Computed values

MgZn3Te4 [P3m1]; DFT (PBEsol) (remark: doubtful: it includes the strain energy of another functional's geometry); formation energy: -0.47 eV per atom
V4GeSi7 [C2]; PET-OMat-S (machine-learned potential); formation energy: -0.43 eV per atom
ordered OsGe₀.₂₅Si₀.₇₅ [R3]; DFT (PBEsol); formation energy: -0.27 eV per atom
CuIn₄ [I4/mmm]; DFT (PBE); formation energy: 0.06 eV per atom